crystal & symmetry & theory & result \\
\hline
InZr$_{2}$HfN & #123 & r2SCAN & reflectance dip wavelength 680 nm; reflectivity at the bottom of the spectral dip 43 % \\
Au$_{2}$NiMg & #123 & r2SCAN & d$_{NN}$(Mg–Au) 2.75 angstrom; d$_{NN}$(Ni–Au) 2.75 angstrom \\
Al$_{6}$Au$_{5}$Y$_{3}$ & #59 & r2SCAN & total DOS at the Fermi energy calculated with SOC 0.38 per eV per atom \\
Zr2IrZn6 & P-3m1 & r2SCAN & magnitude of the Zn quadrupole coupling constant 8.68 MHz; highest ν$_{NQR}$(Zn) 2.59 MHz \\
BiAuPd$_{2}$ & #123 & r2SCAN & absorption cross section per particle volume (C$_{abs}$/V) for a small sphere immersed in water, 400 to 700 nm 15 μm²/μm³; absorption cross section per particle volume (C$_{abs}$/V) for a small sphere immersed in water, 700 to 1350 nm 4.6 μm²/μm³ \\
PuLaO$_{2}$Br$_{2}$ & #99 & r2SCAN+rVV10 & V$_{zz}$(La) 9.03 ×10²¹ V/m²; electric field gradient asymmetry η at the lanthanum nucleus 0.25; magnitude of the La quadrupole coupling constant 45.0 MHz; highest ν$_{NQR}$(La) 9.57 MHz; V$_{zz}$(O) -1.27 ×10²¹ V/m²; electric field gradient asymmetry η at the oxygen nucleus 0.39 \\
Cu$_{2}$MgBaSi$_{2}$ & #164 & r2SCAN & ε$_{1}$ at 633 nm 3.8; ε$_{2}$ at 633 nm 9.1 \\
Na2Cr2PuS6 & C2/m & r2SCAN & net magnetic moment μ 0.91 Bohr magnetons per atom \\
NiV$_{4}$GeC$_{2}$ & #187 & r2SCAN & imaginary part of the dielectric constant due to interband transitions at 0.5 eV 76; imaginary part of the dielectric constant due to interband transitions at 0.75 eV 54; imaginary part of the dielectric constant due to interband transitions at 1 eV 50; imaginary part of the dielectric constant due to interband transitions at 1.25 eV 46; imaginary part of the dielectric constant due to interband transitions at 1.5 eV 34; imaginary part of the dielectric constant due to interband transitions at 2 eV 23 \\
InZn$_{3}$Pd$_{4}$Sr$_{2}$ & #115 & r2SCAN & (ρλ)_max (worst transport axis) 22.4 ×10⁻¹⁶ Ω m² \\
MgCsAt$_{3}$ & #194 & r2SCAN+rVV10 & avg. Bader charge (Cs) 0.83 e; avg. Bader charge (Mg) 1.65 e; avg. Bader charge (At) -0.83 e \\
LiMnO$_{5}$As & #2 & r2SCAN+U shifted to the HSE06 gap & zero-frequency electronic refractive index 2.17; high-frequency relative permittivity 4.69; 589 nm refractive index 2.29; long-wavelength refractive-index anisotropy 0.243; birefringence at 589 nm 0.293; constringence 11 \\
Au$_{3}$Sb & #63 & r2SCAN & imaginary part of the dielectric constant due to interband transitions at 0.5 eV 88; imaginary part of the dielectric constant due to interband transitions at 0.75 eV 60; imaginary part of the dielectric constant due to interband transitions at 1 eV 45; imaginary part of the dielectric constant due to interband transitions at 1.25 eV 40; imaginary part of the dielectric constant due to interband transitions at 1.5 eV 35; imaginary part of the dielectric constant due to interband transitions at 2 eV 20 \\
Ir$_{6}$FeV & #123 & r2SCAN & cell volume per atom 13.8 Å3/atom \\
NbGaO$_{4}$ & #109 & r2SCAN & electron mass m* in the basal (ab) plane 1.9 m0; c-axis electron effective mass 0.68 m0 \\
MnCu$_{2}$RbCl$_{8}$ & #2 & r2SCAN+U+rVV10 & energy above the convex hull 58 meV atom⁻¹; ρ 3.11 g cm⁻³ \\